## BiSb3Te6 (Cm), two-dimensional structure, 1L
PBE+D3(BJ) results
ionization energy: 5.01 eV

## ordered Bi2S1.5Te1.5 (P-1), neutral bismuth antisite on the tellurium site (Bi_Te) (6-fold site), 30-atom supercell, referenced to the pure elements
r²SCAN+D3(BJ)-ATM results
remark: doubtful: it includes the strain energy of another functional's geometry
formation energy E_f: 1.60 eV

## CdIn2Se4 (I-42m)
MACE-MPA-0 (machine-learned potential) results
mean atomic volume: 30.6 A^3/atom

## δ′-LiAl3 (Pm-3m), (111) surface, 11.6 Å film
PBE+D3 results
mean density of states in a window of roughly ±0.2 eV centred on EF: 0.416 states/eV per atom